First-principles data

Cu15Mg8Ge8NbTe32 (I-4), (001) surface / r2SCAN+rVV10 / surface energy: 0.62 J/m2
(11-20) Nb₃AsTe₃ surface (P6₃/m) / r2SCAN / surface energy: 0.91 J/m2